{"compound": "Mg5OSe4", "space_group": "Immm", "method": "HSE12", "theoretical minimum direct band gap [eV]": 2.628, "hole effective mass (harmonic mean over directions) [m_0]": 0.463}
{"compound": "Ag3NbSe3Te", "space_group": "R3m", "method": "DD-RSH-CAM", "theoretical minimum direct band gap [eV]": 2.978, "median of the energy distribution of optical transitions [eV]": 5.680}
{"compound": "Cs6TeSO8F2", "space_group": "F-43m", "system": "-3% biaxial strain in the (111) plane", "method": "HSE06 hybrid DFT", "theoretical minimum direct band gap [eV]": 4.225, "E_strain [meV atom⁻¹]": 7.028, "average in-plane stress (tensile positive) [GPa]": -1.419}
{"compound": "monoclinic C9H6CrO3", "space_group": "P2_1/m", "system": "at a pressure of 1 GPa", "method": "HSE06+D3", "theoretical minimum direct band gap [eV]": 4.339}
{"compound": "orthorhombic cadmium zinc telluride (CdZnTe2)", "space_group": "Pna2_1", "method": "HSE06 hybrid DFT", "theoretical minimum direct band gap [eV]": 1.847}
{"compound": "monoclinic HfIn2Br2I4", "space_group": "C2/m", "system": "(100) plane strained biaxially by -1.5%", "method": "HSE12s", "theoretical minimum direct band gap [eV]": 2.843}
{"compound": "SiSe2", "space_group": "C2221", "method": "HISS", "theoretical minimum direct band gap [eV]": 3.083}
{"compound": "rhombohedral Zn4S3Te", "space_group": "R3m", "system": "at a pressure of 2 GPa", "method": "HSE06 hybrid DFT", "theoretical minimum direct band gap [eV]": 1.215}
{"compound": "Pb2MgSbBi", "space_group": "Cmc21", "method": "HSE06 hybrid DFT", "remark": "doubtful: the gap is so narrow that the bands may be crossed or inverted", "theoretical minimum direct band gap [eV]": 0.521}
{"compound": "Cd3ZnS4", "space_group": "P-43m", "method": "SCAN", "theoretical minimum direct band gap [eV]": 1.673}
{"compound": "rhombohedral BeCd4STe4", "space_group": "R3m", "method": "DFT (PBEsol)", "theoretical minimum direct band gap [eV]": 0.450}
{"compound": "Fr2HfH6", "space_group": "P-3m1", "method": "r2SCAN meta-GGA", "theoretical minimum direct band gap [eV]": 2.469}
{"compound": "As2Se3", "space_group": "C2/m", "system": "at 3 GPa", "method": "MS-B86bl", "theoretical minimum direct band gap [eV]": 0.655, "measured": "As2Se3 (phase not stated) at ambient pressure: smallest direct gap 2.0 eV (single crystal, 300 K, optical absorption)"}
{"compound": "GeH4", "space_group": "P212121", "method": "HSE06 hybrid DFT", "theoretical minimum direct band gap [eV]": 7.056, "median of the energy distribution of optical transitions [eV]": 9.676}
{"compound": "triclinic C18H14O2Se2", "space_group": "P-1", "system": "(010) plane strained biaxially by -0.75%", "method": "rVV10", "theoretical minimum direct band gap [eV]": 0.927}
{"compound": "tetragonal TiSiO4", "space_group": "I4_1/a", "system": "+1.5% uniaxial strain parallel to [110]", "method": "DFT (PBEsol)", "theoretical minimum direct band gap [eV]": 2.489}